{"compound": "MgZnO2", "space_group": "Pmc21", "system": "interstitial Au, an ordered alloy", "method": "r²SCAN with HSE06 band edges", "remark": "a lower state may be missing; an unsure finite-size correction", "ZPL energy for electron capture by the +2 charge state [eV]": 3.38, "lattice relaxation energy for electron capture by the +2 charge state [eV]": 0.85, "full width at half maximum of the emission band at 300 K for electron capture at charge +2 [eV]": 0.54}
{"compound": "amorphous phase of In-Ga-Zn-O with 1:3:6 cation stoichiometry", "system": "Zn atom (bonded to 4 O; 3.26 Å from the defect) at interstitial H (charge +1; as a hydroxyl; nearest metals Zn at 2.2 Å, Zn at 2.4 Å, Ga at 2.4 Å, In at 2.7 Å and Zn at 2.8 Å)", "method": "DFT-r2SCAN", "remark": "not checked against measurements; a learned potential made the glass; without the cell's charged background, about 0.2 eV higher per unit of positive charge; with the core hole its sign may differ", "initial-state Zn 1s core-level binding energy shift relative to the Zn average in the defect-free film [eV]": -0.03, "ΔEB(Zn 1s, initial state) with respect to the same site in the defect-free cell [eV]": -0.01}
{"compound": "Ge(111), with one H on each top Ge atom", "system": "etch step Br2(g) → Br (on a further Ge and a further Ge) + Br (on a further H), with the surface's Ge-Ge and Ge-H parted, which frees HBr (the first reaction of Br2 near the Ge-Ge back bond of (*Ge)GeBr3; once the site has reacted with 2 HBr), 1.25 nm² cell", "method": "transition-state theory on rev-vdW-DF2//r²SCAN+rVV10", "remark": "r2SCAN+rVV10 missed its lab check on barriers; a lower path may exist; another bond may react more easily; the saddle may be that of another motion", "log10 of the rate per empty site in s⁻¹ for gas-phase reactant at 1 Torr crossing the barrier at 25 °C": -7.6, "log10 of the rate per empty site in s⁻¹ for gas-phase reactant at 1 Torr crossing the barrier at 250 °C": -3.7, "log10 of the rate per empty site in s⁻¹ for gas-phase reactant at 1 Torr crossing the barrier at 600 °C": -1.5, "log10 of the rate constant (s⁻¹) from the adsorbed state at 25 °C": -4.6, "log10 of the rate constant (s⁻¹) from the adsorbed state at 250 °C": 2.4, "log10 of the rate constant (s⁻¹) from the adsorbed state at 600 °C": 6.1}
{"compound": "pristine rutile SnO2(110) after adsorption of 0.8 HF/nm²", "system": "reaction HF(g) → HF(surface, split or whole), 1.29 nm² cell", "method": "rev-vdW-DF2//r²SCAN+rVV10", "remark": "not checked against measurements; sensitive to the slab's thickness", "average ΔE of reaction over the coverage range from zero to the present coverage [eV]": -1.93}
{"compound": "antipolar Pbca phase of ZrO2 with Ba substituted on 6.25% of the cation sites and 3.12% of the O sites vacant for charge compensation", "system": "clamped to the polar phase's (001) plane at 0% biaxial strain, in its own lowest orientation, one quasi-random Zr30Ba2O62 cell", "method": "DFT-PBEsol", "remark": "not checked against measurements", "energy referenced to the polar Pca21 film [meV per formula unit]": -18.5}
{"compound": "Si3H8* dissociating into SiH3SiH2SiH2* and H* on Ni/Si-terminated NiSi (111) precovered with 1.9 1-dimethylamino-2-propoxide per square nanometre", "system": "1.54 nm² cell, dmap: 1-dimethylamino-2-propoxide", "method": "optB88-vdW//rev-vdW-DF2", "remark": "the same calculation in rev-vdW-DF2 missed its lab check on clean surfaces' barriers; an adsorbed state may be short-lived; it may split as it lands; the layer has a lower arrangement that the search missed; getting through the layer probably has a higher barrier; no saddle, as the path falls straight to the products", "energy barrier of the proposed pathway from the adsorbed reactant [eV]": 0.47}
{"compound": "antiferrodistortive TiSrO3", "system": "point defect Mn_Ti, net spin 4 μB at charge -1 and 5 μB at charge -2", "method": "HISS", "remark": "depends on the cell's size; may include a distortion of the host itself; this method missed its lab check", "ε(1-/2-) − Ev [eV]": 3.03, "Ec − ε(1-/2-) [eV]": 1.02}
{"compound": "adsorbate-free Ge-terminated Si(001) surface with 2×1 periodicity", "system": "neutral Sb atom on Si's site, 2.36 nm² cell", "method": "RPBE//r²SCAN+rVV10", "remark": "r2SCAN+rVV10 missed its lab check; may include the trapping of the dopant's carrier; the reference's carrier lies at the surface, so it depends on that one's depth", "ΔE_seg (L9 → L2), <0 favourable [eV]": -0.74}
{"compound": "Cl diffusion along the Σ5 (001) twist GB in fcc Cu", "method": "DFT-r2SCAN", "remark": "this method missed its lab check", "segregation energy, E_seg, with respect to the most stable bulk site in Cu (negative for attraction) [eV]": -0.94}
{"compound": "amorphous gallium zinc oxide with an atomic Ga:Zn ratio of 5:1", "system": "H atom (of a hydroxyl; nearest O at 0.997 and 1.57 Å; its O has Ga at 1.88 Å (which has 4 O), Ga at 1.91 Å (5 O)) at interstitial H (charge +1; as a hydroxyl; nearest metals Ga at 2.5 Å, Ga at 2.6 Å, Ga at 2.6 Å, Ga at 2.7 Å and Ga at 3.3 Å)", "method": "LAK on r²SCAN geometries", "remark": "such values missed their lab check, which had only other elements; a learned potential made the glass; includes a lasting rearrangement of the glass", "NQCC C_Q for ²H [MHz]": 0.193, "asymmetry ηQ of the quadrupole coupling tensor": 0.05}
{"compound": "α-cristobalite SiO2(101) with 4.9 single silanols per nm²", "system": "band of the antisymmetric C-H stretch of CH3 bonded to C (4 modes per cell) at the reacting site after the step O-H* + Ru(EtCp)(dmpd) → O-Ru(dmpd)* + EtCpH (dmpd = 2,4-dimethylpentadienyl), 1.6 nm² cell", "method": "rev-vdW-DF2", "remark": "such values missed their lab check in r2SCAN+rVV10; the product may have lower forms", "harmonic vibrational frequency (intensity-weighted average) [cm⁻¹]": 2999}
{"compound": "amorphous indium zinc oxide with an atomic In:Zn ratio of 2:1", "system": "O atom (bonded to 3 In and 1 Zn at 2.11 to 2.22 Å), defect-free, quenched sample 7", "method": "LAK on r²SCAN geometries", "remark": "such values missed their lab check; a learned potential made the glass", "NQCC C_Q for ¹⁷O [MHz]": 2.64}
{"compound": "NbN", "space_group": "P-6m2", "system": "Pd diffusion via vacancies, on N's site, paired with a vacancy of N", "method": "DFT-r2SCAN", "net atomic charge of Pd from Bader analysis, lowest-energy state [e]": -0.90, "local magnetic moment on Pd in the most stable configuration [Bohr magnetons]": 0, "defect-induced volume change upon relaxation, lowest-energy state [Å³]": 13.7, "d_min(Pd-Nb) in the lowest-energy configuration [Å]": 2.37, "d_min(Pd-N) in the lowest-energy configuration [Å]": 2.66}
{"compound": "interstitial H in amorphous In-Al oxide (In:Al = 2:1)", "method": "HISS", "remark": "a learned potential made the glass; not checked against measurements", "std. dev. over sites of the lowest single-hop barrier for the proton to move to another O, charge +1 [eV]": 0.23}
{"compound": "vacancy on an O site near the interface of SiO2 with polar-face 4H-SiC (structure model 3)", "system": "2.3 Å into the amorphous SiO2 from interface 2, the C face, (000-1), of 4H-SiC against SiO2, at a site bonded to 2 Si", "method": "HISS", "remark": "one site in one model; shallow levels aren't counted", "q (stable for all EF in the 4H-SiC gap) [e]": 0.00}
{"compound": "Ag located at the Σ7 (0001) twist grain boundary of hcp Ru", "system": "one solute atom per 1.33 nm²", "method": "DFT-PBEsol", "remark": "the same calculation in r2SCAN missed its lab check", "minimum segregation energy over all sites, relative to a substitutional site in bulk Ru (negative if bound) [eV]": -0.72}